Q: What does r²SCAN+rVV10 give for BaFSbZn [P4/nmm]?
A: The ρ is 6.01 g/cm³, the formation energy ΔEcp relative to the most competing phases is -27 meV atom⁻¹ and the atomization energy per atom is 3.91 eV/atom.

Task: estimate the r2SCAN result for wolframite-type scandium orthotantalate.
Answer: ρ 6.89 g/cm³, formation energy ΔEcp relative to the most competing phases -71 meV atom⁻¹ and atomization energy per atom 7.37 eV/atom

Task: estimate the r²SCAN+rVV10 result for SnTeZr [P4/nmm].
Answer: ρ 7.71 g/cm³, formation energy ΔEcp relative to the most competing phases -51 meV atom⁻¹, atomization energy per atom 4.81 eV/atom and N(EF) 0.22 per eV per atom
Measurements on SnTeZr (P4/nmm) find a density of 7.826 g/cm³ (tetragonal, calculated from X-ray cell).

Task: estimate the r²SCAN+rVV10 result for Ba9O24Si6Y2 [R-3].
Answer: ρ 5.13 g/cm³, formation energy ΔEcp relative to the most competing phases 9 meV atom⁻¹ and atomization energy per atom 6.46 eV/atom

Task: estimate the r2SCAN result for Gd8Lu7IrO24 [P-1].
Answer: ρ 9.42 g/cm³, formation energy ΔEcp relative to the most competing phases 59 meV atom⁻¹ and atomization energy per atom 6.99 eV/atom

Task: estimate the r2SCAN result for famatinite Cu3S4Sb.
Answer: ρ 4.72 g/cm³, formation energy ΔEcp relative to the most competing phases 15 meV atom⁻¹, atomization energy per atom 3.57 eV/atom and N(EF) 0.12 per eV per atom
As measured, it has a density of 4.57 g/cm³ (famatinite).

Q: What does r²SCAN+rVV10 give for Bi8Br4FeS16Sb3 [P-1]?
A: The ρ is 6.29 g/cm³, the formation energy ΔEcp relative to the most competing phases is 39 meV atom⁻¹ and the atomization energy per atom is 3.24 eV/atom.

Task: estimate the r2SCAN result for ErNaO6Ti2 [Pmc2_1].
Answer: ρ 5.81 g/cm³ and formation energy ΔEcp relative to the most competing phases -33 meV atom⁻¹

Task: estimate the r²SCAN+rVV10 result for chalcopyrite cadmium silicon diarsenide.
Answer: ρ 5.10 g/cm³, formation energy ΔEcp relative to the most competing phases -48 meV atom⁻¹ and atomization energy per atom 3.25 eV/atom
When CdSiAs2 (I-42d) is measured, the density is 5.117 g/cm³ (chalcopyrite, X-ray).

Q: What does r2SCAN give for In9Ni4Y11 [Cmmm]?
A: The ρ is 6.57 g/cm³, the formation energy ΔEcp relative to the most competing phases is -6 meV atom⁻¹, the atomization energy per atom is 4.18 eV/atom and the N(EF) is 0.52 per eV per atom.

Q: What does r²SCAN+D4 give for Ge2AsS2 [C2/m]?
A: The ρ is 3.93 g/cm³, the formation energy ΔEcp relative to the most competing phases is 194 meV atom⁻¹ and the N(EF) is 0.18 per eV per atom.

Task: estimate the r2SCAN result for Ti6In2O [C2/m].
Answer: ρ 6.03 g/cm³, formation energy ΔEcp relative to the most competing phases -27 meV atom⁻¹, atomization energy per atom 4.81 eV/atom and N(EF) 0.47 per eV per atom

Task: estimate the r2SCAN result for NZr2 [P4_2/mnm].
Answer: ρ 6.74 g/cm³, atomization energy per atom 6.77 eV/atom and N(EF) 0.435 per eV per atom

Q: What does r2SCAN give for Ag2GeHgTe4 [I-4]?
A: The ρ is 6.42 g/cm³, the formation energy ΔEcp relative to the most competing phases is -12 meV atom⁻¹ and the atomization energy per atom is 2.52 eV/atom.

Q: What does r²SCAN+rVV10 give for NiB4 [R-3m]?
A: The ρ is 4.67 g/cm³, the formation energy ΔEcp relative to the most competing phases is 63 meV atom⁻¹, the atomization energy per atom is 6.06 eV/atom and the N(EF) is 0.16 per eV per atom.

Q: What does r²SCAN+rVV10 give for CaSbSc [P4/nmm]?
A: The ρ is 4.24 g/cm³, the formation energy ΔEcp relative to the most competing phases is 36 meV atom⁻¹, the atomization energy per atom is 4.05 eV/atom and the N(EF) is 0.24 per eV per atom.

Task: estimate the r2SCAN result for O6Sr3Tc [P2_1/c].
Answer: ρ 5.20 g/cm³, formation energy ΔEcp relative to the most competing phases 24 meV atom⁻¹, atomization energy per atom 5.42 eV/atom and N(EF) 0.18 per eV per atom

Task: estimate the r²SCAN+rVV10 result for AgInS4Sn [Imma].
Answer: ρ 4.99 g/cm³, formation energy ΔEcp relative to the most competing phases -30 meV atom⁻¹ and atomization energy per atom 3.66 eV/atom
Experimentally, AgInS4Sn (cubic, Fd-3m) has a density of 4.91 g/cm³.

Task: estimate the HSEsol result for Cd16SSe31Zn16 [Imm2].
Answer: ρ 5.55 g/cm³ and formation energy ΔEcp relative to the most competing phases 15 meV atom⁻¹

Task: estimate the r²SCAN+rVV10 result for Cd12PdTe16Zn3 [I-42m].
Answer: ρ 5.87 g/cm³, formation energy ΔEcp relative to the most competing phases 57 meV atom⁻¹ and atomization energy per atom 2.50 eV/atom

Q: What does r2SCAN give for Pd5SnSe2 [I4/mmm]?
A: The ρ is 8.97 g/cm³, the formation energy ΔEcp relative to the most competing phases is 29 meV atom⁻¹, the atomization energy per atom is 4.02 eV/atom and the N(EF) is 0.40 per eV per atom.

Q: What does r2SCAN give for CuGa3Zr3 [C2/m]?
A: The ρ is 7.19 g/cm³, the formation energy ΔEcp relative to the most competing phases is 12 meV atom⁻¹, the atomization energy per atom is 4.83 eV/atom and the N(EF) is 0.53 per eV per atom.

Task: estimate the r2SCAN result for Be2InZr2 [P4/mbm].
Answer: ρ 6.26 g/cm³, formation energy ΔEcp relative to the most competing phases -24 meV atom⁻¹, atomization energy per atom 4.62 eV/atom and N(EF) 0.44 per eV per atom

Task: estimate the r²SCAN+rVV10 result for AuBiTe [C2/m].
Answer: ρ 10.13 g/cm³, formation energy ΔEcp relative to the most competing phases 129 meV atom⁻¹, atomization energy per atom 2.98 eV/atom and N(EF) 0.26 per eV per atom